Crystal, System, Method, Remark, Result
otherwise Br-passivated Si(001)-2×1 surface, "reaction PH3(g) → PH2* + H* (dissociative adsorption) at the two atoms of one dimer (bare Si and bare Si), 2.36 nm² cell", rev-vdW-DF2//r²SCAN+rVV10, not checked against measurements, adsorption energy before reaction (negative if bound) -1.33 eV; reaction energy (from the separated reactants to the product) -2.25 eV
α-cristobalite SiO2(101) with 4.9 single silanols per nm², "etch step (*O)2SiF2 + H2O(g) → (*O)SiF2(OH) + *OH (H2O breaking the Si-O back bond; once the site has reacted with 1 HF), 1.63 nm² cell", ωB97M-V//r²SCAN+rVV10, not checked against measurements, "adsorption energy before reaction (negative if bound) -0.65 eV; reaction energy (from the separated reactants to the product) -0.16 eV; reaction energy (from the separated reactants to the product, at the best site found) -0.25 eV"